We ran HISS on tetragonal Ag$_4$Pt$_5$Rh (P4/mmm) and found that its average DOS within approximately ±0.2 eV of the Fermi level is 0.362 states/eV per atom.
We ran HSE06+D3(BJ) on C5H5ClISb (P21/m) and found that its theoretical band gap E$_g$ is 2.00 eV.